First-principles data

## monoclinic Na₃In₂GaO₆ (C2/m, #12)
r2SCAN shifted to the HSE06 gap results
absorption threshold for vertical transitions at α = 1 μm⁻¹: 4.35 eV
calculated absorption edge offset above Eg: 0.45 eV
absorption threshold for vertical transitions at α = 10 μm⁻¹: 4.81 eV
absorption coefficient at 589 nm from direct transitions: 0.00 per μm
ideal solar cell efficiency η (thickness L = 0.5 μm, direct absorption): 0.0 %

## HgCo(SeCN)4 (I-4)
r2SCAN shifted to the HSE06 gap results
absorption threshold for vertical transitions at α = 1 μm⁻¹: 3.37 eV
calculated absorption edge offset above Eg: 0.24 eV
absorption threshold for vertical transitions at α = 10 μm⁻¹: 3.41 eV
absorption coefficient at 589 nm from direct transitions: 0.00 per μm
ideal solar cell efficiency η (thickness L = 0.5 μm, direct absorption): 1.7 %

## monoclinic La₂NiMnO₆ (C2/m, #12)
r2SCAN+U shifted to the HSE06 gap results
absorption threshold for vertical transitions at α = 1 μm⁻¹: 3.35 eV
calculated absorption edge offset above Eg: 0.73 eV
absorption threshold for vertical transitions at α = 10 μm⁻¹: 3.39 eV
absorption coefficient at 589 nm from direct transitions: 0.00 per μm
ideal solar cell efficiency η (thickness L = 0.5 μm, direct absorption): 1.5 %

## triclinic Nd₂MoTe₄O₁₄ (P-1, #2)
r2SCAN shifted to the HSE06 gap results
remark: 4f levels left out
absorption threshold for vertical transitions at α = 1 μm⁻¹: 4.75 eV
calculated absorption edge offset above Eg: 0.33 eV
absorption threshold for vertical transitions at α = 10 μm⁻¹: 5.03 eV
absorption coefficient at 589 nm from direct transitions: 0.00 per μm
ideal solar cell efficiency η (thickness L = 0.5 μm, direct absorption): 0.0 %

## trigonal AgScMo₂O₈ (P-3m1, #164)
r2SCAN shifted to the HSE06 gap results
absorption threshold for vertical transitions at α = 1 μm⁻¹: 4.50 eV
calculated absorption edge offset above Eg: 0.04 eV
absorption threshold for vertical transitions at α = 10 μm⁻¹: 4.68 eV
absorption coefficient at 589 nm from direct transitions: 0.00 per μm
ideal solar cell efficiency η (thickness L = 0.5 μm, direct absorption): 0.0 %

## orthorhombic Sr₃PbS₄ (Pmmm, #47)
r2SCAN+rVV10 shifted to the HSE06 gap results
absorption threshold for vertical transitions at α = 1 μm⁻¹: 2.98 eV
calculated absorption edge offset above Eg: 0.18 eV
absorption threshold for vertical transitions at α = 10 μm⁻¹: 3.02 eV
absorption coefficient at 589 nm from direct transitions: 0.00 per μm
ideal solar cell efficiency η (thickness L = 0.5 μm, direct absorption): 4.6 %

## tetragonal Li₃BN₂ (I4₁/amd, #141)
r2SCAN shifted to the HSE06 gap results
absorption threshold for vertical transitions at α = 1 μm⁻¹: 5.06 eV
calculated absorption edge offset above Eg: 0.55 eV
absorption threshold for vertical transitions at α = 10 μm⁻¹: 5.45 eV
absorption coefficient at 589 nm from direct transitions: 0.00 per μm
ideal solar cell efficiency η (thickness L = 0.5 μm, direct absorption): 0.0 %

## fresnoite-type Rb₂V₃O₈
r2SCAN+U shifted to the HSE06 gap results
absorption threshold for vertical transitions at α = 1 μm⁻¹: 3.10 eV
calculated absorption edge offset above Eg: 0.06 eV
absorption threshold for vertical transitions at α = 10 μm⁻¹: 3.17 eV
absorption coefficient at 589 nm from direct transitions: 0.00 per μm
ideal solar cell efficiency η (thickness L = 0.5 μm, direct absorption): 3.6 %

## monoclinic Er₃Si₃O₁₀F (P2₁/c, #14)
r2SCAN shifted to the HSE06 gap results
remark: 4f levels left out
absorption threshold for vertical transitions at α = 1 μm⁻¹: 7.69 eV
calculated absorption edge offset above Eg: 0.65 eV
absorption threshold for vertical transitions at α = 10 μm⁻¹: 8.19 eV
absorption coefficient at 589 nm from direct transitions: 0.00 per μm
ideal solar cell efficiency η (thickness L = 0.5 μm, direct absorption): 0.0 %

## monoclinic CF₄ (C2/c, #15)
r2SCAN+rVV10 shifted to the HSE06 gap results
absorption threshold for vertical transitions at α = 1 μm⁻¹: 12.96 eV
calculated absorption edge offset above Eg: 0.81 eV
absorption threshold for vertical transitions at α = 10 μm⁻¹: 13.29 eV
absorption coefficient at 589 nm from direct transitions: 0.00 per μm
ideal solar cell efficiency η (thickness L = 0.5 μm, direct absorption): 0.0 %

## trigonal Ba₃In₂MoO₉ (P-3m1, #164)
r2SCAN shifted to the HSE06 gap results
absorption threshold for vertical transitions at α = 1 μm⁻¹: 3.10 eV
calculated absorption edge offset above Eg: 0.09 eV
absorption threshold for vertical transitions at α = 10 μm⁻¹: 4.00 eV
absorption coefficient at 589 nm from direct transitions: 0.00 per μm
ideal solar cell efficiency η (thickness L = 0.5 μm, direct absorption): 3.2 %

## fransoletite (Ca₃Be₂(HPO₄)₂(PO₄)₂·4H₂O)
r2SCAN shifted to the HSE06 gap results
absorption threshold for vertical transitions at α = 1 μm⁻¹: 8.35 eV
calculated absorption edge offset above Eg: 1.11 eV
absorption threshold for vertical transitions at α = 10 μm⁻¹: 8.94 eV
absorption coefficient at 589 nm from direct transitions: 0.00 per μm
ideal solar cell efficiency η (thickness L = 0.5 μm, direct absorption): 0.0 %

## orthorhombic CuTa2O6 (Pmmm)
r2SCAN shifted to the HSE06 gap results
absorption threshold for vertical transitions at α = 1 μm⁻¹: 3.76 eV
calculated absorption edge offset above Eg: 0.54 eV
absorption threshold for vertical transitions at α = 10 μm⁻¹: 3.90 eV
absorption coefficient at 589 nm from direct transitions: 0.00 per μm
ideal solar cell efficiency η (thickness L = 0.5 μm, direct absorption): 0.8 %

## trigonal SnP₃O₉ (P312, #149)
r2SCAN shifted to the HSE06 gap results
absorption threshold for vertical transitions at α = 1 μm⁻¹: 4.66 eV
calculated absorption edge offset above Eg: 0.01 eV
absorption threshold for vertical transitions at α = 10 μm⁻¹: 5.02 eV
absorption coefficient at 589 nm from direct transitions: 0.00 per μm
ideal solar cell efficiency η (thickness L = 0.5 μm, direct absorption): 0.0 %

## monoclinic Ba₂SrCaS₄ (P2/m, #10)
r2SCAN+rVV10 shifted to the HSE06 gap results
absorption threshold for vertical transitions at α = 1 μm⁻¹: 3.44 eV
calculated absorption edge offset above Eg: 0.36 eV
absorption threshold for vertical transitions at α = 10 μm⁻¹: 3.68 eV
absorption coefficient at 589 nm from direct transitions: 0.00 per μm
ideal solar cell efficiency η (thickness L = 0.5 μm, direct absorption): 1.5 %

## monoclinic La₂Ti₃O₉ (P2₁, #4)
r2SCAN shifted to the HSE06 gap results
absorption threshold for vertical transitions at α = 1 μm⁻¹: 4.62 eV
calculated absorption edge offset above Eg: 0.22 eV
absorption threshold for vertical transitions at α = 10 μm⁻¹: 5.22 eV
absorption coefficient at 589 nm from direct transitions: 0.00 per μm
ideal solar cell efficiency η (thickness L = 0.5 μm, direct absorption): 0.0 %

## orthorhombic TlNpSbO₆ (Imma, #74)
r2SCAN shifted to the HSE06 gap results
absorption threshold for vertical transitions at α = 1 μm⁻¹: 3.84 eV
calculated absorption edge offset above Eg: 0.89 eV
absorption threshold for vertical transitions at α = 10 μm⁻¹: 3.99 eV
absorption coefficient at 589 nm from direct transitions: 0.00 per μm
ideal solar cell efficiency η (thickness L = 0.5 μm, direct absorption): 0.3 %

## C6H14N2 (P21/c)
r2SCAN+rVV10 shifted to the HSE06 gap results
absorption threshold for vertical transitions at α = 1 μm⁻¹: 5.91 eV
calculated absorption edge offset above Eg: 0.02 eV
absorption threshold for vertical transitions at α = 10 μm⁻¹: 6.02 eV
absorption coefficient at 589 nm from direct transitions: 0.00 per μm
ideal solar cell efficiency η (thickness L = 0.5 μm, direct absorption): 0.0 %

## monoclinic Cs₂HfCl₈ (C2/m, #12)
r2SCAN+rVV10 shifted to the HSE06 gap results
absorption threshold for vertical transitions at α = 1 μm⁻¹: 4.32 eV
calculated absorption edge offset above Eg: 0.18 eV
absorption threshold for vertical transitions at α = 10 μm⁻¹: 4.38 eV
absorption coefficient at 589 nm from direct transitions: 0.00 per μm
ideal solar cell efficiency η (thickness L = 0.5 μm, direct absorption): 0.0 %

## monoclinic MgCd₂TeO₆ (P2₁/c, #14)
r2SCAN shifted to the HSE06 gap results
absorption threshold for vertical transitions at α = 1 μm⁻¹: 4.18 eV
calculated absorption edge offset above Eg: 0.83 eV
absorption threshold for vertical transitions at α = 10 μm⁻¹: 4.73 eV
absorption coefficient at 589 nm from direct transitions: 0.00 per μm
ideal solar cell efficiency η (thickness L = 0.5 μm, direct absorption): 0.1 %

## rhombohedral LaAl(BO₃)₂ (R-3, #148)
r2SCAN shifted to the HSE06 gap results
absorption threshold for vertical transitions at α = 1 μm⁻¹: 7.17 eV
calculated absorption edge offset above Eg: 0.08 eV
absorption threshold for vertical transitions at α = 10 μm⁻¹: 7.41 eV
absorption coefficient at 589 nm from direct transitions: 0.00 per μm
ideal solar cell efficiency η (thickness L = 0.5 μm, direct absorption): 0.0 %

## KCaInCl4 (I4mm)
r2SCAN+rVV10 shifted to the HSE06 gap results
absorption threshold for vertical transitions at α = 1 μm⁻¹: 4.38 eV
calculated absorption edge offset above Eg: 0.00 eV
absorption threshold for vertical transitions at α = 10 μm⁻¹: 4.45 eV
absorption coefficient at 589 nm from direct transitions: 0.00 per μm
ideal solar cell efficiency η (thickness L = 0.5 μm, direct absorption): 0.0 %

## NaAgCO3 (C2/c)
r2SCAN shifted to the HSE06 gap results
absorption threshold for vertical transitions at α = 1 μm⁻¹: 4.19 eV
calculated absorption edge offset above Eg: 0.67 eV
absorption threshold for vertical transitions at α = 10 μm⁻¹: 4.70 eV
absorption coefficient at 589 nm from direct transitions: 0.00 per μm
ideal solar cell efficiency η (thickness L = 0.5 μm, direct absorption): 0.1 %

## monoclinic Ca₃In₂Br₈ (C2/m, #12)
r2SCAN+rVV10 shifted to the HSE06 gap results
absorption threshold for vertical transitions at α = 1 μm⁻¹: 4.29 eV
calculated absorption edge offset above Eg: 0.06 eV
absorption threshold for vertical transitions at α = 10 μm⁻¹: 4.45 eV
absorption coefficient at 589 nm from direct transitions: 0.00 per μm
ideal solar cell efficiency η (thickness L = 0.5 μm, direct absorption): 0.0 %

## orthorhombic Rb₅NbS₄Cl₂ (Amm2, #38)
r2SCAN+rVV10 shifted to the HSE06 gap results
absorption threshold for vertical transitions at α = 1 μm⁻¹: 3.55 eV
calculated absorption edge offset above Eg: 0.06 eV
absorption threshold for vertical transitions at α = 10 μm⁻¹: 3.73 eV
absorption coefficient at 589 nm from direct transitions: 0.00 per μm
ideal solar cell efficiency η (thickness L = 0.5 μm, direct absorption): 1.1 %

## monoclinic BiTaO₄ (C2/c, #15)
r2SCAN shifted to the HSE06 gap results
absorption threshold for vertical transitions at α = 1 μm⁻¹: 3.88 eV
calculated absorption edge offset above Eg: 0.28 eV
absorption threshold for vertical transitions at α = 10 μm⁻¹: 4.71 eV
absorption coefficient at 589 nm from direct transitions: 0.00 per μm
ideal solar cell efficiency η (thickness L = 0.5 μm, direct absorption): 0.1 %

## monoclinic Pb₂NpTeO₈ (P2₁/c, #14)
r2SCAN shifted to the HSE06 gap results
absorption threshold for vertical transitions at α = 1 μm⁻¹: 3.68 eV
calculated absorption edge offset above Eg: 0.62 eV
absorption threshold for vertical transitions at α = 10 μm⁻¹: 4.24 eV
absorption coefficient at 589 nm from direct transitions: 0.00 per μm
ideal solar cell efficiency η (thickness L = 0.5 μm, direct absorption): 0.7 %

## NaCo2InF8 (Cmmm)
r2SCAN+U shifted to the HSE06 gap results
absorption threshold for vertical transitions at α = 1 μm⁻¹: 5.51 eV
calculated absorption edge offset above Eg: 1.31 eV
absorption threshold for vertical transitions at α = 10 μm⁻¹: 6.70 eV
absorption coefficient at 589 nm from direct transitions: 0.00 per μm
ideal solar cell efficiency η (thickness L = 0.5 μm, direct absorption): 0.0 %

## rhombohedral PbNb2O6 (R3m)
r2SCAN shifted to the HSE06 gap results
absorption threshold for vertical transitions at α = 1 μm⁻¹: 4.38 eV
calculated absorption edge offset above Eg: 0.36 eV
absorption threshold for vertical transitions at α = 10 μm⁻¹: 4.80 eV
absorption coefficient at 589 nm from direct transitions: 0.00 per μm
ideal solar cell efficiency η (thickness L = 0.5 μm, direct absorption): 0.0 %

## monoclinic Na₂MgHf₂S₆ (C2/m, #12)
r2SCAN shifted to the HSE06 gap results
absorption threshold for vertical transitions at α = 1 μm⁻¹: 3.41 eV
calculated absorption edge offset above Eg: 0.75 eV
absorption threshold for vertical transitions at α = 10 μm⁻¹: 3.58 eV
absorption coefficient at 589 nm from direct transitions: 0.00 per μm
ideal solar cell efficiency η (thickness L = 0.5 μm, direct absorption): 1.5 %

## rhombohedral AgBi(SO₄)₂ (R-3, #148)
r2SCAN shifted to the HSE06 gap results
absorption threshold for vertical transitions at α = 1 μm⁻¹: 5.71 eV
calculated absorption edge offset above Eg: 0.57 eV
absorption threshold for vertical transitions at α = 10 μm⁻¹: 5.90 eV
absorption coefficient at 589 nm from direct transitions: 0.00 per μm
ideal solar cell efficiency η (thickness L = 0.5 μm, direct absorption): 0.0 %

## triclinic C₁₄H₃₄CuN₄O₁₈S₂ (P-1, #2)
r2SCAN+rVV10 shifted to the HSE06 gap results
absorption threshold for vertical transitions at α = 1 μm⁻¹: 5.25 eV
calculated absorption edge offset above Eg: 1.46 eV
absorption threshold for vertical transitions at α = 10 μm⁻¹: 6.35 eV
absorption coefficient at 589 nm from direct transitions: 0.00 per μm
ideal solar cell efficiency η (thickness L = 0.5 μm, direct absorption): 0.0 %